Calculated properties

crystal	system	functional	remark	initial-state Bader charge of Hf (no core hole) [e]	Hf Bader charge (core-hole state, incl. hole charge) [e]
aminated monoclinic HfO2(001) (bridging NH2: 3.8 nm⁻², bridging OH: 3.8 nm⁻²)	surface Hf atom (bonded to 5 O and N, and to O of the adsorbate; 1.2 Å below the adsorbate-free surface's top heavy atom) beside intact adsorbed acetylacetone (enol), adsorbed at a surface density of 0.95 × 10¹⁴ per cm²	r2SCAN on r2SCAN+rVV10 geometries	the surface is metastable, as it has a lower form; at best metastable, as a reacted form is lower	2.62	2.76